Computed values

[PET-OMat-S (machine-learned potential)] 2H-WTe₂ (space group P6₃/mmc, No. 194) (remark: doubtful: it includes the strain energy of another functional's geometry): formation energy per atom = -0.07 eV atom⁻¹ [lab value: WTe2 (Pmn21): formation enthalpy = -38 kJ/mol (single crystal, 298.15 K, fluorine combustion calorimetry)]
[DFT-LDA] Ba₂IrO₄ (space group I4/mmm, No. 139), (001) surface plane, film thickness 6.5 Å: mean nearest-neighbor separation = 2.205 Å, film thickness t from the outermost nuclear positions = 4.041 Å, smallest interatomic separation = 1.973 Å
[HSE06 hybrid DFT] Al₃InN₄ (space group Pm-3m, No. 221), neutral N vacancy (V_N) (next to 6 Al), supercell of 32 atoms (remark: doubtful): total spin moment ms of the cell = 0.500 μB, maximum spin magnetic moment on a single atom = 0.019 μB
[DFT (PBE)] Ta₂Si (space group I4/mcm, No. 140), (101) surface plane, film thickness 9.7 Å: electronic density of states near the Fermi level (within about 0.2 eV) = 0.798 states/eV per atom